Calculated properties

Within r²SCAN, a neutral Ti vacancy in TiFeNiAl (F-43m) (32-atom cell) is found to have a density of states within about 0.4 eV of the Fermi level of 0.466 states/eV per atom, a spin polarisation near the Fermi level of 21.59 %, a net spin moment of the cell of 12.07 μB and a largest spin moment on one atom of 2.412 μB.

A substitutional zirconium impurity at the scandium site (site 2 of 3) in Sc5Si6 (P2/m, monoclinic) (1 in 20) was studied in HSE06 (remark: doubtful: it includes the strain energy of another functional's geometry), where its substitution energy equals -0.26 eV.

the F4Fr5H(110) surface (I4/m, tetragonal) (13.7 Å film) was studied in GGA-PBEsol, where its computed smallest direct gap equals 2.961 eV.

Within SG4, the Nb5Se4(101) surface (I4/m, tetragonal) (9.7 Å film) is found to have a work function of 3.69 eV.

Within r2SCAN+rVV10, a two-dimensional crystal of HfMoSe10Sn3 (Cm, monoclinic) (2 layers) is found to have a cleavage energy of 0.32 J/m².

A neutral missing oxygen atom (next to 1 Nb and 2 Zr) in NNbO3Zr (P21, monoclinic) (24-atom cell, from the pure elements) was studied in r2SCAN+D3(BJ) (remark: doubtful: it includes the strain energy of another functional's geometry), where its formation energy equals 5.79 eV.

Within r²SCAN, the CuKTe(11-20) surface (P63/mmc, hexagonal) (11.0 Å film) is found to have a surface energy of 0.38 J/m².

Within LDA, the CSi2Sn(100) surface (Fmm2, orthorhombic) (12.8 Å film) is found to have an ionization energy of 5.04 eV.